Simulation summary

When Hf2RuRh (space group P4/mmm) is calculated with vdW-DF3-opt2, the minimum optical phonon frequency ω<sub>min</sub> at the Γ point (imaginary modes negative) is 84.14 cm^-1. When monoclinic Sn<sub>6</sub>AsTe<sub>3</sub>S<sub>2</sub> (space group C2/m, No. 12) is calculated with PBEsol, the minimum optical phonon frequency ω<sub>min</sub> at the Γ point (imaginary modes negative) is 37.90 cm^-1. When Cd2HgS2Se (space group Imm2) is calculated with Stillinger-Weber (force field), the minimum optical phonon frequency ω<sub>min</sub> at the Γ point (imaginary modes negative) is 74.49 cm^-1. When hexagonal Hf<sub>6</sub>AuAs<sub>2</sub> (hafnium gold arsenide) (space group P-62m, No. 189) is calculated with PBEsol, the minimum optical phonon frequency ω<sub>min</sub> at the Γ point (imaginary modes negative) is 76.31 cm^-1. We ran SevenNet-0 (machine-learned potential) on tetragonal Ti<sub>4</sub>CoGe<sub>3</sub> (titanium cobalt germanide) (space group I4/mcm, No. 140) and found that its minimum optical phonon frequency ω<sub>min</sub> at the Γ point (imaginary modes negative) is 68.77 cm^-1. We ran MACE-MPA-0 (machine-learned potential) on trigonal intermetallic HfNiAuAl (space group P-3m1, No. 164) and found that its minimum optical phonon frequency ω<sub>min</sub> at the Γ point (imaginary modes negative) is 80.74 cm^-1. When tetragonal intermetallic RhPt<sub>2</sub>Al<sub>3</sub> (space group P4/mmm, No. 123) is calculated with PBEsol, the minimum optical phonon frequency ω<sub>min</sub> at the Γ point (imaginary modes negative) is 52.54 cm^-1. We ran PET-MAD-S 1.6 (machine-learned potential) on tetragonal intermetallic PtCu<sub>8</sub> (space group I4/mmm, No. 139) and found that its minimum optical phonon frequency ω<sub>min</sub> at the Γ point (imaginary modes negative) is 111.5 cm^-1. When inverse Heusler Mn2FeAl (space group F-43m) is calculated with PBEsol (remark: doubtful), the minimum optical phonon frequency ω<sub>min</sub> at the Γ point (imaginary modes negative) is 198.0 cm^-1. We ran SevenNet-l3i5 (machine-learned potential) on Ru2CoAl3 (space group P4/mmm) and found that its minimum optical phonon frequency ω<sub>min</sub> at the Γ point (imaginary modes negative) is 102.8 cm^-1. When tetragonal intermetallic HfTaMn<sub>2</sub> (space group P4/mmm, No. 123) is calculated with PBEsol, the minimum optical phonon frequency ω<sub>min</sub> at the Γ point (imaginary modes negative) is 89.82 cm^-1. When TiTa2Ru4Al (space group P4/mmm) is calculated with PET-MAD-S 1.6 (machine-learned potential), the minimum optical phonon frequency ω<sub>min</sub> at the Γ point (imaginary modes negative) is 61.57 cm^-1. We ran PBEsol on Y4ScAs5 (space group I4/m) and found that its minimum optical phonon frequency ω<sub>min</sub> at the Γ point (imaginary modes negative) is 100.2 cm^-1. When tetragonal intermetallic Sc<sub>2</sub>Pt<sub>2</sub>In (space group P4/mbm, No. 127) is calculated with PET-OMat-S (machine-learned potential), the minimum optical phonon frequency ω<sub>min</sub> at the Γ point (imaginary modes negative) is -42.96 cm^-1. When trigonal Al<sub>4</sub>AsSb<sub>3</sub> (space group P3m1, No. 156) is calculated with PBEsol, the minimum optical phonon frequency ω<sub>min</sub> at the Γ point (imaginary modes negative) is 39.97 cm^-1. When trigonal intermetallic RuRh<sub>3</sub>Co<sub>2</sub> (space group P3m1, No. 156) is calculated with PBEsol, the minimum optical phonon frequency ω<sub>min</sub> at the Γ point (imaginary modes negative) is 74.90 cm^-1.